{"compound": "cubic ordered W0.5Mo0.5O3", "space_group": "Fm-3m", "system": "-2.4% biaxial strain in the (001) plane", "method": "HSE06@PBE", "calculated minimum direct energy gap [eV]": 1.500}
{"compound": "orthorhombic InB5P6", "space_group": "Amm2", "method": "PBE", "mean density of states in a window of roughly ±0.4 eV centred on E_F [states/eV per atom]": 0.095}
{"compound": "VSn3S8", "space_group": "P2/m", "system": "+1.5% uniaxial strain along [100]", "method": "r2SCAN+rVV10", "magnetic moment [Bohr magnetons per atom]": 0.08}
{"compound": "rhombohedral CdAl4As4S", "space_group": "R3m", "method": "PET-OMat-S (machine-learned potential)", "G_VRH [GPa]": 34.61, "E_VRH [GPa]": 87.86, "C11 [GPa]": 115.5, "C12 [GPa]": 39.56, "C13 [GPa]": 33.33, "C33 [GPa]": 128.2}